formula & space group & system & functional & result \\
\hline
Ba3MnSb2O6 & P-3m1 & (10-10) surface, 10.0 Å film & HSE06 & calculated band gap 1.44 eV \\
Ti2Ru3Ni2Al3 & C2/m & (100) surface, 11.9 Å film & MACE-MPA-0 (machine-learned potential) & surface energy 2.33 J/m² \\
CuGa3P2Se2 & P-4m2 & Si substituting for P, 12.5% Si & HSE06 & calculated widest gap near the Fermi level 1.468 eV; calculated gap between filled and empty levels 0.000 eV \\
PSnTe₂Y₄ & #10 & P_Te (q = 0) (site 2 of 2), 32-atom simulation cell & r2SCAN & mean outward shift of the defect site's first shell of neighbours -0.185 Å; largest shift of a host atom 0.203 Å \\
PtRhScZn & #216 & V_Pt (q = 0), 32-atom simulation cell & r2SCAN & mean outward shift of the defect site's first shell of neighbours -0.088 Å; largest shift of a host atom 0.177 Å \\
CuPt₂ & #156 & Ag_Cu (next to 3 Cu and 9 Pt), site fraction 1/12 & SevenNet-0 (machine-learned potential) & substitution energy 0.34 eV \\
Co₅Pd & #123 & - & PBEsol & density of states within about 0.2 eV of the Fermi level 1.129 states/eV per atom; spin polarisation near the Fermi level -72.82 %; shear modulus (Hill average) 101.5 GPa; Young's modulus (Hill average) 265.5 GPa; elastic constant C11 397.8 GPa; elastic constant C12 95.77 GPa \\
Hf₂Te₆Ti & #164 & V_Ti (q = 0), 36-atom cell, chemical potentials of the pure elements & r²SCAN+D3(BJ) & formation energy 3.88 eV \\
Ti3Ta2NbGe4 & Amm2 & - & PET-OMat-S (machine-learned potential) & volume 16.4 Å³ per atom \\
NTi₂ (10-10) & #162 & film 11.8 angstroms in thickness & r2SCAN & work function 3.19 eV \\
SnSiO4 & Cmmm & Br substituting for O (3-fold site), 1 in 16 & HSE06 & calculated widest gap near the Fermi level 1.939 eV; calculated gap between filled and empty levels 0.000 eV \\
K3Pt2O4 & Cmcm & neutral Pt vacancy (site 1 of 2), 36-atom cell, from the pure elements & r2SCAN & formation energy 2.54 eV \\